Calculated properties

1. Th2B2C3 (Pnnm): HSE06 with spin–orbit coupling undoped c-axis Seebeck coefficient at 300 K -13 μV K⁻¹, undoped c-axis Seebeck coefficient at 600 K -21 μV K⁻¹, undoped c-axis Seebeck coefficient at 900 K -27 μV K⁻¹
2. Ba2La(CO3)3F (P21/m), at 300 K: r2SCAN a-axis κph within one 100 nm crystallite 1.3 W/(m·K), κL ∥ b (within one 100 nm grain) 1.5 W/(m·K), intragrain lattice thermal conductivity along c for a grain size of 100 nm 1.2 W/(m·K)